## B2 CuPd in Pm-3m, Si-on-Pd substitution, 1 of 16 replaced
PBEsol results
density of states within about 0.4 eV of the Fermi level: 0.638 states/eV per atom

## Pb2HgS3 (lead mercury sulfide) in C2/m
HSE06 results
lattice constant a: 12.49 Å
lattice constant b: 6.051 Å
lattice constant c: 4.247 Å
density: 7.570 g/cm³
mean distance to the nearest neighbour: 2.578 Å
β of the conventional cell: 103.6 °

## intermetallic Ta3Nb3Co7 in R3m
r²SCAN results
lattice constant a: 4.833 Å
lattice constant c: 25.91 Å

## intermetallic Ni2AuCu in I-4m2
PBEsol results
lowest optical phonon at the zone centre (negative if imaginary): 134.2 cm⁻¹

## intermetallic Ru6CuIr2Co6 in Cm
PBEsol results
remark: not the ground state
formation energy: 0.18 eV per atom

## intermetallic Ni2Cu3Al3 in P-62m, Ga-on-Al substitution, 1 of 9 replaced
r²SCAN+SOC results
density of states within about 0.4 eV of the Fermi level: 0.292 states/eV per atom

## Hf6GaSb2 in P-62m
WC results
density of states within about 0.4 eV of the Fermi level: 0.401 states/eV per atom

## In7As3Sb4 in Cm, neutral In vacancy (site 6 of 7), 42-atom supercell
r²SCAN+D4 results
remark: doubtful
net spin moment of the cell: 0.333 μB
largest spin moment on one atom: 0.054 μB

## intermetallic Ti4In in Immm, (0 1 0) surface plane, 5.8-Å-thick slab
PBEsol results
density of states within about 0.2 eV of the Fermi level: 1.795 states/eV per atom

## ordered In0.4Al0.6P in R3m, (11-20) surface plane, 6.0-Å-thick slab
PBEsol results
electron affinity: 5.00 eV

## intermetallic SrCa2Cu2 in Cc, neutral Cu on the Ca site (3-fold site), 30-atom supercell
vdW-DF2 results
density of states within about 0.4 eV of the Fermi level: 0.645 states/eV per atom

## Ti4CuZn, (110) film, about 10 Å thick, with Ag for the outermost Cu
r²SCAN results
density of states within about 0.2 eV of the Fermi level: 0.731 states/eV per atom
spin polarisation near the Fermi level: 13.02 %
largest spin moment on one atom: 1.160 μB

## intermetallic TiTaFeCo in F-43m, (1 1 0) surface plane, 6.3-Å-thick slab
r²SCAN+rVV10 results
remark: doubtful
work function: 4.48 eV

## MgRb2HF3, film, in (100) orientation,, film thickness ca. 10 Å, Miller indices {100} in the underlying tetragonal lattice, Tl substitution at the outermost Rb positions
PBEsol results
electron affinity: 2.77 eV

## intermetallic CrRh2 in P63/mmc, (0001) surface plane, 12.7-Å-thick slab
r²SCAN results
density of states within about 0.2 eV of the Fermi level: 0.732 states/eV per atom

## In2GaSb3 (indium gallium antimonide) in C2/m
PBEsol results
formation energy: 0.00 eV per atom

## BaNiRuGe2 (barium nickel ruthenium germanide) in I-4m2, (1 0 0) surface plane, 8.1-Å-thick slab
BEEF-vdW results
work function: 3.62 eV

## HgCd5SeTe5 in P3m1, Zn-on-Hg substitution, 1 of 4 replaced
HSE06 results
substitution energy: -0.64 eV

## Ti4NbAl5 in Cm, neutral Al vacancy (next to 5 Al and 7 Ti), 30-atom cell
PBEsol results
density of states within about 0.4 eV of the Fermi level: 0.861 states/eV per atom

## intermetallic La2Lu2Co2Sn5 in Cm
PET-OMat-S (machine-learned potential) results
shear modulus (Hill average): 32.45 GPa
Young's modulus (Hill average): 83.97 GPa
highest zone-centre vibration of the computed cell: 223.1 cm⁻¹
energy of mixing from Lu4Co2Sn5 and La4Co2Sn5 in the C2/m structure: 17.78 meV/atom
Poisson's ratio (Hill average): 0.294
longitudinal speed of sound in a polycrystal: 3.673 km/s

## V3B2 in P4/mbm, (101) surface, 7.9 Å film
PET-MAD-S 1.6 (machine-learned potential) results
surface energy: 4.11 J/m²

## intermetallic La6AuAg2 in P-3m1
PBEsol results
volume: 28.8 Å³ per atom

## TaMnIr2 in P4/mmm, Fe substituting for Ir, 1 in 16
r²SCAN results
density of states within about 0.4 eV of the Fermi level: 0.548 states/eV per atom
spin polarisation near the Fermi level: -30.98 %
net spin moment of the cell: 31.29 μB
largest spin moment on one atom: 3.673 μB

## KAsF6 in C2/m, (0 1 0) surface plane, 7.7-Å-thick slab
HISS results
electron affinity: 2.76 eV

## CaNiRuGe2 (calcium nickel ruthenium germanide) in I-4m2, (1 0 0) surface plane, 6.0-Å-thick slab
r²SCAN results
surface energy: 1.57 J/m²

## rhombohedral Al4C3 in R-3m, Cr substituting for Al (4-fold site), 1 in 36
r²SCAN results
substitution energy: 2.29 eV

## Hg2CuTi-type CoMn2Ge, Pt-on-Co substitution, 1 of 8 replaced
SOGGA results
remark: doubtful
density of states within about 0.4 eV of the Fermi level: 0.757 states/eV per atom
spin polarisation near the Fermi level: 66.53 %
net spin moment of the cell: 25.01 μB
largest spin moment on one atom: 2.718 μB

## AlKSTe in I212121
r²SCAN results
shear modulus (Hill average): 12.45 GPa
Young's modulus (Hill average): 32.44 GPa
Poisson's ratio (Hill average): 0.303
longitudinal speed of sound in a polycrystal: 3.809 km/s
transverse speed of sound in a polycrystal: 2.026 km/s
elastic Debye temperature: 214.8 K

## CuFeSe2 (copper iron selenide) in P-42m, neutral Cu vacancy (6-fold site), 32-atom host supercell, chemical potentials taken from the elemental phases
PBEsol results
formation energy: 0.49 eV

## CdAg2SiS3Te in Cm, (0 1 0) surface plane, 15.7-Å-thick slab
r²SCAN+SOC results
remark: doubtful: it includes the strain energy of another functional's geometry
surface energy: 0.35 J/m²

## ordered Cd0.125Zn0.875O in P3m1, neutral Zn vacancy (site 6 of 7), 64-atom supercell
LDA results
remark: doubtful: the moment doesn't fit the electron count, so bands are partly filled on this k-mesh
net spin moment of the cell: 1.465 μB
largest spin moment on one atom: 0.269 μB

## BiFeAl2O6 (bismuth iron aluminum oxide) in R3, neutral Al vacancy (site 2 of 2), 40-atom host supercell, chemical potentials taken from the elemental phases
PBEsol results
remark: not the ground state; doubtful
formation energy: 7.18 eV